Calculated properties

We ran r2SCAN+rVV10 on C15H13Cl2CoN5S [P-1] and found that its H 1s PDOS per atom integrated over occupied states is 0.7, its occupied H 1s band centre relative to the VBM is -6.38 eV, its S 3p PDOS per atom integrated over occupied states is 4.4, its occupied S 3p band centre relative to the VBM is -2.54 eV, its Cl 3p PDOS per atom integrated over occupied states is 5.7 and its occupied Cl 3p band centre relative to the VBM is -2.26 eV.
We ran r2SCAN+U on Sr₄MnFe₃O₁₂ [Im-3m, cubic] and found that its Mn 3d PDOS per atom integrated over occupied states is 4.8, its occupied Mn 3d band centre relative to EF is -3.89 eV, its Fe 3d PDOS per atom integrated over occupied states is 5.6, its occupied Fe 3d band centre relative to EF is -5.94 eV, its O 2p PDOS per atom integrated over occupied states is 5.1 and its occupied O 2p band centre relative to EF is -2.47 eV.
We ran r²SCAN on Y5Ru4Ag [P4/mmm] and found that its Y 4d PDOS per atom integrated over occupied states is 2.1, its occupied Y 4d band centre relative to EF is -1.84 eV, its Ru 4d PDOS per atom integrated over occupied states is 7.5, its occupied Ru 4d band centre relative to EF is -1.54 eV, its Ag 4d PDOS per atom integrated over occupied states is 9.8 and its occupied Ag 4d band centre relative to EF is -5.23 eV.
When Fe₆Si₅ [C2/m, monoclinic] is calculated with r²SCAN, the Fe 3d PDOS per atom integrated over occupied states is 6.9, the occupied Fe 3d band centre relative to EF is -2.76 eV, the Si 3p PDOS per atom integrated over occupied states is 2.9 and the occupied Si 3p band centre relative to EF is -4.77 eV.
We ran r²SCAN on La₂Rh₇P₄ [Pmn2₁, orthorhombic] and found that its La 5d PDOS per atom integrated over occupied states is 2.2, its occupied La 5d band centre relative to EF is -3.05 eV, its La 4f PDOS per atom integrated over occupied states is 0.2, its occupied La 4f band centre relative to EF is -2.09 eV, its Rh 4d PDOS per atom integrated over occupied states is 8.3 and its occupied Rh 4d band centre relative to EF is -2.89 eV.
When C₁₄H₁₀Cl₄Fe₂N₈ [P2₁/c, monoclinic] is calculated with r2SCAN+rVV10, the Fe 3d PDOS per atom integrated over occupied states is 6.2, the occupied Fe 3d band centre relative to the VBM is -3.32 eV, the C 2p PDOS per atom integrated over occupied states is 2.4, the occupied C 2p band centre relative to the VBM is -6.47 eV, the N 2p PDOS per atom integrated over occupied states is 3.2 and the occupied N 2p band centre relative to the VBM is -6.16 eV.
When HfZr₄TiSi₄ [P4/m, tetragonal] is calculated with r²SCAN, the Hf 5d PDOS per atom integrated over occupied states is 3.1, the occupied Hf 5d band centre relative to EF is -1.60 eV, the Zr 4d PDOS per atom integrated over occupied states is 3.2, the occupied Zr 4d band centre relative to EF is -2.01 eV, the Ti 3d PDOS per atom integrated over occupied states is 2.8 and the occupied Ti 3d band centre relative to EF is -1.19 eV.
We ran r²SCAN on Ba2Ag7Ga2 [C2/m] and found that its Ga 4p PDOS per atom integrated over occupied states is 2.8 and its occupied Ga 4p band centre relative to EF is -2.39 eV.
We ran r²SCAN on LaScAgGa [F-43m, cubic] and found that its Ag 4d PDOS per atom integrated over occupied states is 9.7, its occupied Ag 4d band centre relative to EF is -5.19 eV, its Ga 4s PDOS per atom integrated over occupied states is 1.3, its occupied Ga 4s band centre relative to EF is -6.01 eV, its Ga 4p PDOS per atom integrated over occupied states is 2.5 and its occupied Ga 4p band centre relative to EF is -1.60 eV.
We ran r²SCAN on La₂TiNbN₅ [Cmc2₁, orthorhombic] and found that its La 5d PDOS per atom integrated over occupied states is 1.4, its occupied La 5d band centre relative to the VBM is -2.51 eV, its La 4f PDOS per atom integrated over occupied states is 0.2, its occupied La 4f band centre relative to the VBM is -1.56 eV, its Ti 3d PDOS per atom integrated over occupied states is 2.3 and its occupied Ti 3d band centre relative to the VBM is -2.52 eV.
When Ba₃WO₆ [P2₁/c, monoclinic] is calculated with r²SCAN, the Ba 5p PDOS per atom integrated over occupied states is 5.9, the occupied Ba 5p band centre relative to the VBM is -10.71 eV, the W 5d PDOS per atom integrated over occupied states is 3.1, the occupied W 5d band centre relative to the VBM is -3.67 eV, the O 2p PDOS per atom integrated over occupied states is 5.2 and the occupied O 2p band centre relative to the VBM is -1.70 eV.
We ran r²SCAN on Mg7Ga2 [P-31m] and found that its Ga 4s PDOS per atom integrated over occupied states is 1.6, its occupied Ga 4s band centre relative to EF is -5.75 eV, its Ga 4p PDOS per atom integrated over occupied states is 3.0 and its occupied Ga 4p band centre relative to EF is -2.78 eV.
We ran r2SCAN+U on FeScO₃ [P6₃/mmc, hexagonal] and found that its Fe 3d PDOS per atom integrated over occupied states is 5.7, its occupied Fe 3d band centre relative to the VBM is -5.78 eV, its Sc 3d PDOS per atom integrated over occupied states is 1.1, its occupied Sc 3d band centre relative to the VBM is -3.02 eV, its O 2p PDOS per atom integrated over occupied states is 5.1 and its occupied O 2p band centre relative to the VBM is -2.82 eV.
We ran r²SCAN on sulvanite Cu₃VS₄ [P-43m, cubic] and found that its Cu 3d PDOS per atom integrated over occupied states is 9.6, its occupied Cu 3d band centre relative to the VBM is -2.52 eV, its V 3d PDOS per atom integrated over occupied states is 3.9, its occupied V 3d band centre relative to the VBM is -3.07 eV, its S 3p PDOS per atom integrated over occupied states is 4.7 and its occupied S 3p band centre relative to the VBM is -3.84 eV.
When K₃Sc₂PuS₆ [C2/m, monoclinic] is calculated with r²SCAN, the K 3p PDOS per atom integrated over occupied states is 6.0, the occupied K 3p band centre relative to the VBM is -14.28 eV, the Sc 3d PDOS per atom integrated over occupied states is 1.5, the Pu 6d PDOS per atom integrated over occupied states is 2.1, the Pu 5f PDOS per atom integrated over occupied states is 5.3 and the occupied Pu 5f band centre relative to the VBM is -0.54 eV.
When TiCo₁₀B₃ [Fm-3m, cubic] is calculated with r²SCAN, the Ti 3d PDOS per atom integrated over occupied states is 2.9, the occupied Ti 3d band centre relative to EF is -2.43 eV, the Co 3d PDOS per atom integrated over occupied states is 7.8, the occupied Co 3d band centre relative to EF is -2.41 eV, the B 2p PDOS per atom integrated over occupied states is 2.9 and the occupied B 2p band centre relative to EF is -4.53 eV.